Simulation summary

r2SCAN on HSE06 geometries run on monoclinic HfO2 (P21/c), W on Hf's site next to Y on Hf's site, charge 0, spin 1/2, about C1 symmetry, nucleus: Hf with 7 O at 2.04 to 2.33 Å, 3.42 Å from the atom with the most spin (remark: hardly checked against measurements for such a metal; the isotropic part lacks core polarization) finished: isotropic ¹⁷⁷Hf hyperfine coupling a = 6.18 MHz, axial ¹⁷⁷Hf hyperfine coupling b (A∥ = a + 2b) = 0.72 MHz
PBEsol on HSE06 geometries run on HfSiO4 (I41/amd), Si on Hf's site next to a vacancy of Hf, charge -1, spin 1/2, about C1 symmetry, nucleus: Hf with 8 O at 2.08 to 2.30 Å, 4.24 Å from the atom with the most spin (remark: the isotropic part lacks core polarization) finished: isotropic ¹⁷⁷Hf hyperfine coupling a = -1.51 MHz, axial ¹⁷⁷Hf hyperfine coupling b (A∥ = a + 2b) = 0.15 MHz
PBEsol on HSE06 geometries run on HfZrO4 (Pc), La on Zr's site next to Y on Zr's site, polar orthorhombic phase, Hf and Zr in alternate (001) planes, charge -1, spin 1/2, about C1 symmetry, nucleus: Hf with 7 O at 2.03 to 2.29 Å, 4.04 Å from the atom with the most spin (remark: this charge is never the stable one; the isotropic part lacks core polarization) finished: isotropic ¹⁷⁷Hf hyperfine coupling a = 13.4 MHz, axial ¹⁷⁷Hf hyperfine coupling b (A∥ = a + 2b) = 5.10 MHz